DFT results

With hybrid DFT (HSE06), we obtain for Si hopping along O-Si⁴⁺-O at a Si(110)/SiO2 interface, model A (around 27: Si-O-Si 143° and 151°) an energy difference for the hop (final minus initial) of -1.28 eV.
Calculations on the O–Si⁴⁺–O pathway for oxygen migration around site 16 (Si–O–Si bridge angles of 143° and 152°) of the +2.0%-strained SiO₂/Si(001) interface (model B, charge state +1) with r²SCAN (VASP, relaxed, arrangements: 5, cutoff ev: 600, force limit: 0.015) yield an energy difference for the hop (final minus initial) of 0.170 eV.
Calculations on the Si hop at the Si(110)/SiO₂ interface (model D, entry 25, path B_(Si⁰)–Si²⁺–O, r(Si–Si) = 2.35 Å, θ(Si–O–Si) = 134°) with HSE06 (VASP, on relaxed structures, arrangements: 3) yield an energy difference for the hop (final minus initial) of 1.43 eV.
With HSE06 (CP2K, on relaxed structures, arrangements: 3, auxiliary basis: admm-tz2p), we obtain for Sb diffusion hop via Si⁰–Si³⁺–O at the strained SiO₂/Si(001) interface (ε = +0.4%, model B, entry 5: d(Si–Si) = 2.34 Å, ∠Si–O–Si = 137°) an energy difference for the hop (final minus initial) of 0.870 eV.